Calculated properties

At the HISS level, an Ag-for-Zn substitution in ZnSe (spin state with total moment 1 μB for defect charge 0 and 0 μB for defect charge -1) (remark: from an extrapolated curve; such barriers missed their lab check, and real ones can be far lower) shows a classical capture barrier from the configuration-coordinate curves (hole capture at charge -1) of 0.12 eV. According to HISS, a Ti-site vacancy in tetragonal TiSrO₃ in No. 140 (spin magnetic moments of 0 and 1 μB in charge states -2 and -3, respectively, metastable in charge state -2) (remark: one charge is never the lowest (negative U); one vibration describes it poorly; depends on the cell's size; may include a distortion of the host itself; such barriers missed their lab check, and real ones can be far lower) has a classical capture barrier from the configuration-coordinate curves (hole capture at charge -3) of 0.38 eV. According to HSE06, a pair made of an O-site vacancy and a Mg-for-Hf substitution in ZrHfO₄ in No. 7 (at an O site coordinated by 2 Hf and 1 Zr (mean distance 2.11 Å), magnetic moment 0 μB in charge state +2 and 1 μB in charge state +1) (remark: one charge is never the lowest (negative U); one vibration describes it poorly; from an extrapolated curve; such barriers missed their lab check, and real ones can be far lower) has a classical capture barrier from the configuration-coordinate curves (electron capture at charge +2) of 0.00 eV and a Marcus capture barrier (electron capture at charge +2) of 0.04 eV. According to HISS, Sb on La's site in hexagonal La2O3 in P-3m1 (net spin 0 μB at charge +2 and 1 μB at charge +1, in a metastable form at charge +2) (remark: one charge is never the lowest (negative U); the host also self-traps holes; such barriers missed their lab check, and real ones can be far lower) has a classical capture barrier from the configuration-coordinate curves (hole capture at charge +1) of 0.25 eV and a Marcus capture barrier (hole capture at charge +1) of 0.07 eV. According to DD-r²SCAN, Te on O's site in bixbyite In2O3 in Ia-3 (net spin 1 μB at charge +3 and 0 μB at charge +2, in a metastable form at charge +3) (remark: it has rearranged away from the named sites; one charge is never the lowest (negative U); one vibration describes it poorly; the host also self-traps holes; from an extrapolated curve; such barriers missed their lab check, and real ones can be far lower) has a classical capture barrier from the configuration-coordinate curves (hole capture at charge +2) of 0.02 eV. According to HSE06, a Zr-for-Mg substitution in MgO (spin state with total moment 0 μB for defect charge +2 and 1 μB for defect charge +1) (remark: the carrier changes its orbital on the way; from an extrapolated curve; such barriers missed their lab check, and real ones can be far lower) has a classical capture barrier from the configuration-coordinate curves (electron capture at charge +2) of 0.02 eV. According to HSE06, Co on Ge's site in rutile GeO2 in P42/mnm (net spin 2 μB at charge -1 and 3 μB at charge -2, in a metastable form at charge -1) (remark: a lower electronic state was found; from an extrapolated curve; such barriers missed their lab check, and real ones can be far lower) has a classical capture barrier from the configuration-coordinate curves (hole capture at charge -2) of 0.76 eV. At the HISS level, a N-for-O substitution in rhombohedral AlLaO₃ in No. 167 (spin state with total moment 1 μB for defect charge +4 and 0 μB for defect charge +3) (remark: it has rearranged away from the named sites; such barriers missed their lab check, and real ones can be far lower) shows a classical capture barrier from the configuration-coordinate curves (electron capture at charge +4) of 2.27 eV, a Marcus capture barrier (electron capture at charge +4) of 1.87 eV, a classical capture barrier from the configuration-coordinate curves (hole capture at charge +3) of 0.06 eV and a Marcus capture barrier (hole capture at charge +3) of 0.07 eV. According to r2SCAN, Mg on Si's site next to Si on C's site in 4H-SiC in P63mc (on the hexagonal site of Si and the quasi-cubic site of C, net spin 2 μB at charge +2 and 1 μB at charge +1, in a metastable form at charge +2) (remark: it has rearranged away from the named sites; one charge is never the lowest (negative U); from an extrapolated curve; such barriers missed their lab check, and real ones can be far lower) has a classical capture barrier from the configuration-coordinate curves (electron capture at charge +2) of 1.22 eV. According to HSE06, a N-for-O substitution in anatase TiO₂ (spin magnetic moments of 2 and 1 μB in charge states +3 and +2, respectively, metastable in charge state +3) (remark: one charge is never the lowest (negative U); one vibration describes it poorly; the host also self-traps holes; such barriers missed their lab check, and real ones can be far lower) has a classical capture barrier from the configuration-coordinate curves (hole capture at charge +2) of 0.02 eV and a Marcus capture barrier (hole capture at charge +2) of 0.01 eV. At the r2SCAN level, a pair made of Fe in an interstitial position and an In substitutional in Si (spin state with total moment 4 μB for defect charge +1 and 3 μB for defect charge 0) (remark: one charge would lose its carrier to a band; from an extrapolated curve; such barriers missed their lab check, and real ones can be far lower) shows a classical capture barrier from the configuration-coordinate curves (electron capture at charge +1) of 1.75 eV and a Marcus capture barrier (hole capture at charge 0) of 0.07 eV. At the DD-r²SCAN level, a pair made of H in an interstitial position and a Ti-for-Hf substitution in baddeleyite-type HfO₂ (spin magnetic moments of 1 and 0 μB in charge states 0 and -1, respectively, metastable in charge state 0) (remark: one charge is never the lowest (negative U); a lower electronic state was found; one vibration describes it poorly; the host also self-traps holes; such barriers missed their lab check, and real ones can be far lower) shows a classical capture barrier from the configuration-coordinate curves (hole capture at charge -1) of 0.98 eV and a Marcus capture barrier (hole capture at charge -1) of 0.31 eV. According to HISS, a pair made of an O self-interstitial and an O self-interstitial in ZnGaInO₄ in No. 10 (ordered cation arrangement, net magnetization 1 μB (q = -1), 0 μB (q = -2)) (remark: one charge is never the lowest (negative U); the pair isn't bound at some charges; from an extrapolated curve; such barriers missed their lab check, and real ones can be far lower) has a classical capture barrier from the configuration-coordinate curves (hole capture at charge -2) of 0.35 eV. At the HSE06 level, a N-site vacancy in BN in No. 216 (spin state with total moment 1 μB for defect charge +2 and 0 μB for defect charge +1) (remark: such barriers missed their lab check, and real ones can be far lower) shows a classical capture barrier from the configuration-coordinate curves (hole capture at charge +1) of 0.05 eV and a Marcus capture barrier (hole capture at charge +1) of 0.04 eV. At the r2SCAN level, a Hg-for-Al substitution in α-Al₂O₃ in No. 167 (spin state with total moment 1 μB for defect charge 0 and 0 μB for defect charge -1) (remark: the carrier changes its orbital on the way; from an extrapolated curve; such barriers missed their lab check, and real ones can be far lower) shows a classical capture barrier from the configuration-coordinate curves (hole capture at charge -1) of 0.05 eV. According to HISS, a Co-for-Hf substitution in zircon-type HfSiO₄ (spin state with total moment 5 μB for defect charge 0 and 4 μB for defect charge -1) (remark: the carrier moves to other atoms on the way, and a lower barrier may exist; such barriers missed their lab check, and real ones can be far lower) has a classical capture barrier from the configuration-coordinate curves (hole capture at charge -1) of 0.02 eV and a Marcus capture barrier (hole capture at charge -1) of 0.00 eV. At the HISS level, a K-for-Ga substitution in monoclinic Ga₂O₃ (Ga site with 6 O ligands, mean bond length 2.00 Å, net spin moment 0 μB when the charge is 0 and 1 μB when it is -1) (remark: a lower electronic state was found; one charge is never the lowest (negative U); one vibration describes it poorly; the host also self-traps holes; such barriers missed their lab check, and real ones can be far lower) shows a classical capture barrier from the configuration-coordinate curves (hole capture at charge -1) of 0.54 eV. According to HSE06, a pair made of a N-site vacancy and an Al-for-Si substitution in β-Si₃N₄ (N site with 3 Si ligands, mean bond length 1.73 Å, net spin moment 0 μB when the charge is +2 and 1 μB when it is +1) (remark: one charge is never the lowest (negative U); from an extrapolated curve; such barriers missed their lab check, and real ones can be far lower) has a classical capture barrier from the configuration-coordinate curves (electron capture at charge +2) of 0.63 eV. According to DD-r²SCAN, a pair made of a P-for-N substitution and a Ca-for-Ga substitution in GaN (spin magnetic moments of 1 and 0 μB in charge states +2 and +1, respectively, metastable in charge state +1) (remark: it has rearranged away from the named sites; one charge is never the lowest (negative U); from an extrapolated curve; such barriers missed their lab check, and real ones can be far lower) has a classical capture barrier from the configuration-coordinate curves (hole capture at charge +1) of 0.03 eV. At the DD-r²SCAN level, a pair made of a Ga-site vacancy and a Si-for-As substitution in GaAs (spin state with total moment 1 μB for defect charge -1 and 0 μB for defect charge -2) (remark: one charge is never the lowest (negative U); from an extrapolated curve; such barriers missed their lab check, and real ones can be far lower) shows a classical capture barrier from the configuration-coordinate curves (hole capture at charge -2) of 0.58 eV. According to HISS, an Os-for-Sn substitution in cassiterite (SnO₂) (spin state with total moment 1 μB for defect charge +3 and 0 μB for defect charge +2) (remark: such barriers missed their lab check, and real ones can be far lower) has a classical capture barrier from the configuration-coordinate curves (electron capture at charge +3) of 2.21 eV, a Marcus capture barrier (electron capture at charge +3) of 2.35 eV, a classical capture barrier from the configuration-coordinate curves (hole capture at charge +2) of 0.06 eV and a Marcus capture barrier (hole capture at charge +2) of 0.06 eV. According to HSE06, a pair made of an Al-site vacancy and a Ga-for-Al substitution in AlN (spin state with total moment 2 μB for defect charge +1 and 3 μB for defect charge 0) (remark: may be a broken-symmetry spin state; such barriers missed their lab check, and real ones can be far lower) has a classical capture barrier from the configuration-coordinate curves (hole capture at charge 0) of 0.18 eV and a Marcus capture barrier (hole capture at charge 0) of 0.18 eV. At the r2SCAN level, a Pd substitutional in C in No. 227 (spin state with total moment 0 μB for defect charge +2 and 1 μB for defect charge +1) (remark: the carrier changes its orbital on the way; such barriers missed their lab check, and real ones can be far lower) shows a classical capture barrier from the configuration-coordinate curves (hole capture at charge +1) of 0.19 eV and a Marcus capture barrier (hole capture at charge +1) of 0.19 eV. At the r2SCAN level, Ni on B's site in cubic BAs in F-43m (net spin 2 μB at charge -1 and 1 μB at charge -2) (remark: such barriers missed their lab check, and real ones can be far lower) shows a classical capture barrier from the configuration-coordinate curves (electron capture at charge -1) of 0.03 eV and a Marcus capture barrier (electron capture at charge -1) of 0.03 eV. At the HISS level, interstitial O in cubic Y2O3 in Ia-3 (net spin 1 μB at charge -1 and 0 μB at charge -2) (remark: one charge is never the lowest (negative U); the host also self-traps holes; from an extrapolated curve; such barriers missed their lab check, and real ones can be far lower) shows a classical capture barrier from the configuration-coordinate curves (hole capture at charge -2) of 0.11 eV. According to HSE06, a Na-for-Ca substitution in CaF₂ in No. 225 (spin state with total moment 1 μB for defect charge 0 and 0 μB for defect charge -1) (remark: such barriers missed their lab check, and real ones can be far lower) has a classical capture barrier from the configuration-coordinate curves (electron capture at charge 0) of 1.58 eV. According to HSE06, a vacancy of Ge next to interstitial O in zinc-blende SiGe in F-43m (an ordered alloy, net spin 1 μB at charge -1 and 0 μB at charge -2) (remark: the same atoms are lower as another defect; such barriers missed their lab check, and real ones can be far lower) has a classical capture barrier from the configuration-coordinate curves (electron capture at charge -1) of 0.02 eV, a Marcus capture barrier (electron capture at charge -1) of 0.02 eV and a Marcus capture barrier (hole capture at charge -2) of 0.74 eV. At the DD-r²SCAN level, an Ag-for-Ga substitution in CuAu-I ordered GaInAs₂ (spin state with total moment 1 μB for defect charge -1 and 0 μB for defect charge -2) (remark: such barriers missed their lab check, and real ones can be far lower) shows a classical capture barrier from the configuration-coordinate curves (electron capture at charge -1) of 0.00 eV, a Marcus capture barrier (electron capture at charge -1) of 0.00 eV and a Marcus capture barrier (hole capture at charge -2) of 0.58 eV. At the HISS level, a pair made of an O-site vacancy and a F-for-O substitution in alpha-quartz SiO₂ (spin magnetic moments of 0 and 1 μB in charge states +3 and +2, respectively, metastable in charge state +2) (remark: one charge is never the lowest (negative U); the pair isn't bound at some charges; an unsure charge correction; one vibration describes it poorly; from an extrapolated curve; such barriers missed their lab check, and real ones can be far lower) shows a classical capture barrier from the configuration-coordinate curves (electron capture at charge +3) of 0.07 eV and a Marcus capture barrier (electron capture at charge +3) of 0.21 eV. At the HISS level, H in an interstitial position in 2H-WSe₂ (spin state with total moment 0 μB for defect charge +1 and 1 μB for defect charge 0) (remark: the carrier changes its orbital on the way; from an extrapolated curve; such barriers missed their lab check, and real ones can be far lower) shows a classical capture barrier from the configuration-coordinate curves (electron capture at charge +1) of 0.01 eV. According to HSE06, a Tc-for-Zr substitution in monoclinic ZrO₂ (spin state with total moment 1 μB for defect charge +2 and 2 μB for defect charge +1) (remark: the host also self-traps holes; such barriers missed their lab check, and real ones can be far lower) has a classical capture barrier from the configuration-coordinate curves (hole capture at charge +1) of 0.02 eV and a Marcus capture barrier (hole capture at charge +1) of 0.01 eV. At the r2SCAN level, a F-for-O substitution in bixbyite Sc₂O₃ (spin state with total moment 0 μB for defect charge +1 and 1 μB for defect charge 0) (remark: from an extrapolated curve; such barriers missed their lab check, and real ones can be far lower) shows a classical capture barrier from the configuration-coordinate curves (electron capture at charge +1) of 0.26 eV, a Marcus capture barrier (electron capture at charge +1) of 0.27 eV and a Marcus capture barrier (hole capture at charge 0) of 2.43 eV.